DFT results

rhombohedral intermetallic CoAg3Al3 [R3m] was studied in DFT-r2SCAN, where its magnetic moment equals 0.23 μB/atom.